Calculated properties

We ran r²SCAN on an O atom (bonded to 2 In and 1 Zn; 2.51 Å from the defect) at interstitial H (charge -1; as a hydroxyl; nearest metals Ga at 2.4 Å, Zn at 2.5 Å, Zn at 2.5 Å, In at 2.6 Å and In at 3.1 Å) in low-density a-InGaZnO$_{4}$ (ρ = 5.24 g/cm³) (remark: not checked against measurements; a learned potential made the glass; metals trap two of the electrons, and in HSE06 such forms are almost never as stable as charge +1; includes a lasting rearrangement of the glass; without the cell's charged background, about 0.2 eV higher per unit of positive charge; with the core hole its sign may differ) and found that its O 1s binding energy shift in the initial-state approximation, relative to the O mean in the pristine film is -0.39 eV and its initial-state O 1s core-level shift (CLS) from the same atom's binding energy in the pristine structure is -0.20 eV.

When surface-mediated loss of the CH$_{3}$CH(CH$_{3}$)NCHCHNC(CH$_{3}$)CH$_{3}$ ligand, Ni(CH$_{3}$CH(CH$_{3}$)NCHCHNC(CH$_{3}$)CH$_{3}$)* → Ni* + CH$_{3}$CH(CH$_{3}$)NCHCHNC(CH$_{3}$)CH$_{3}$*, on Al/Ni-terminated NiAl(110) is calculated with harmonic transition-state theory on RPBE//rev-vdW-DF2 (remark: an earlier saddle may be higher; the saddle is mainly another motion than the bond's breaking), the log10 of the forward rate constant in s⁻¹ at 200 °C is 0.4, the log10 of the forward rate constant in s⁻¹ at 300 °C is 2.4, the log10 of the forward rate constant in s⁻¹ at 400 °C is 3.7 and the 300 °C reverse rate constant per site at unit coverages, log10(k/s⁻¹) is 8.9.

We ran HSE on a gold-on-zinc substitution in zinc oxide (ZnO) (charge 0, spin 1/2, about Cs symmetry, nucleus: O with 3 Zn at 1.92 Å, 2.53 Å from the atom with the most spin) and found that its p-projected spin magnetization within the atom's PAW sphere is 0.018 electrons.

When the prereaction complex for gas-phase formation of WO(NH$_{2}$NH)Cl$_{3}$ and HCl from WOCl$_{4}$ and N$_{2}$H$_{4}$ by protonolysis (calculated as a singlet) is calculated with ωB97M-V//ωB97X-D3(BJ) (remark: not checked against measurements), the 298 K enthalpy referenced to the isolated reactants is -101.8 kJ/mol.

We ran r2SCAN on HSE06 geometries on O on As's site next to a vacancy of Ga in zinc-blende GaAs (F-43m) (charge -1, spin 1/2, about Cs symmetry, nucleus: As with 4 Ga at 2.45 to 2.47 Å, 4.16 Å from the atom with the most spin, mean of 2 alike, the lower in isotropic coupling's size of 2 such) (remark: the isotropic part lacks core polarization; in a test radical the isotropic part was over 25% off the all-electron value) and found that its Fermi contact hyperfine constant of ⁷⁵As is 9.71 MHz and its ⁷⁵As anisotropic HFCC (A∥ − A$_{iso}$)/2 is 8.76 MHz.

When tricarbonyl(1,3-cyclohexadiene)ruthenium adsorbed on AlN(0001), with NH2 on three in four of the top Al atoms and NH3 on the rest (1.00 nm² cell, gas at 10 Pa) is calculated with transition-state theory on HSE06-D3(BJ)//r2SCAN+rVV10 (remark: not checked against measurements; the polar slab has an unscreened field), the log10 θ$_{mol}$,eq (fractional, non-reactive) at 250 °C is -8.6.

We ran r2SCAN+rVV10//rev-vdW-DF2 on CH$_{3}$CH* → CH$_{3}$C* + H* on N/Ti-terminated TiN(100) (remark: the same calculation in rev-vdW-DF2 missed its lab check) and found that its activation barrier relative to the adsorbed reactant is 1.02 eV.

We ran r2SCAN + T-matrix and Boltzmann transport on a zirconium-on-carbon substitution in zinc-blende SiC (defect charge +2, off-center Zr resembling an interstitial next to a vacancy, scattering by free carriers excluded, 1e20 defects per cm³) (remark: this method missed its lab check on dopants that give free carriers) and found that its avg. phonon-defect scattering rate (ΔM only, f = 2 THz) is 0.63 ns⁻¹, its avg. phonon-defect scattering rate (ΔM only, f = 3 THz) is 4.5 ns⁻¹, its avg. phonon-defect scattering rate (ΔM only, f = 4 THz) is 26 ns⁻¹, its avg. phonon-defect scattering rate (ΔM only, f = 6 THz) is 340 ns⁻¹, its avg. phonon-defect scattering rate (ΔM only, f = 8 THz) is 100 ns⁻¹ and its avg. phonon-defect scattering rate (ΔM only, f = 12 THz) is 67 ns⁻¹.